Calculated properties

Within AM05, tetragonal Ni5GeGa (P4/mmm) is found to have a mean density of states in a window of roughly ±0.2 eV centred on EF of 0.966 states/eV per atom.